Calculated properties

- hydrogen in palladium with a vacancy concentration of 8 ppm at +1.2 GPa and 135 °C: PBE with harmonic solubility and trapping (remark: positive pressure is hydrostatic tension) log10 of the apparent Sieverts' constant in mol/(m³ Pa^½) 2.24
- hydrogen in tungsten with 20 ppm of hafnium at 270°C: PBE with harmonic solubility and trapping log10 of the apparent Sieverts' constant in mol/(m³ Pa^½) -9.54
- H in Rh containing 25 ppm Ir at 150 °C and −1 GPa: PBE with harmonic solubility and trapping (remark: positive pressure is hydrostatic tension) log10 of the apparent Sieverts' constant in mol/(m³ Pa^½) -3.16
- hydrogen in tungsten with 20 ppm of ruthenium at 300°C: PBE with harmonic solubility and trapping log10 of the apparent Sieverts' constant in mol/(m³ Pa^½) -9.06